First-principles data

Calculations on an oxygen vacancy close to the Si(001)–SiO2 interface in structural model 2 (z = 2.5 Å into a-SiO2 (z = 0 at interface 1), bonding neighbors: 2 Si) with r²SCAN (remark: one site in one model; shallow levels aren't counted) yield a most stable charge state over the full Si bandgap of 0.00 e.
With r²SCAN, we obtain for a Si dangling bond (backed by three Si) with added Cl near the interface of Al2O3 on Si(001) (0.9 Å into the Si from interface 1, the upper (001) face of Si against Al2O3) (remark: one site in one model; shallow levels aren't counted; a lower structure may be missing; the passivant also bonds to other atoms) a most stable charge state over the full Si bandgap of 0.00 e.
With HISS, we obtain for V_O near the interfaces of a HfO2/SiO2 bilayer on Si(110) (3.5 Å deep in amorphous HfO2 from its first interface with SiO2, interface 2, site bonded to 3 Hf) (remark: one site in one model; shallow levels aren't counted; the defect moves or rebonds away from this site; a lower structure may be missing) a most stable charge state over the full Si bandgap of 2 e.
With HISS, we obtain for O interstitial near the Si4O5N2–Si(001) interface (0.5 Å into the Si from interface 2, bonded to 2 Si at charge 0) (remark: one site in one model; shallow levels aren't counted) a most stable charge state over the full Si bandgap of 0.00 e.
With HSE06, we obtain for a Si dangling bond (backed by three Si) with added OH near the interface of HfO2 on Si(001) (0.6 Å inside the Si from interface 1, where its top (001) surface meets HfO2) (remark: one site in one model; shallow levels aren't counted; a lower structure may be missing) a most stable charge state over the full Si bandgap of 0.00 e.
Calculations on an N dangling bond (back-bonded to two Si atoms) with added H near the Si3N4/Si(001) interface (0.6 Å from interface 2 on the amorphous Si3N4 side) with HSE06 (remark: one site in one model; shallow levels aren't counted; a lower structure may be missing) yield a most stable charge state over the full Si bandgap of 0.00 e.
With HISS, we obtain for an N dangling bond (back-bonded to two Si atoms) with added H near the Si2N2O/Si(001) interface (0.4 Å from interface 1 on the amorphous Si2N2O side) (remark: one site in one model; shallow levels aren't counted; a lower structure may be missing) a most stable charge state over the full Si bandgap of 0.00 e.
With TASK, we obtain for V_O near the interfaces of a ZrO2/SiO2 bilayer on Si(001) (in a-SiO2, 0.1 Å from the Si(001)/SiO2 interface (top Si face, interface 1), site bonded to 2 Si) (remark: one site in one model; shallow levels aren't counted) a most stable charge state over the full Si bandgap of 0.00 e.